First-principles data

| Crystal | Symmetry | System | Method | Ionization energy [eV] |
|---|---|---|---|---|
| trigonal Sr2MgS3 | #164 | (10-10) face, 14.0 Å thick layer | HSE | 4.92 |
| trigonal CsYCdBr6 | #149 | (11-20) face, 14.3 Å thick layer | vdW-DF-cx | 6.86 |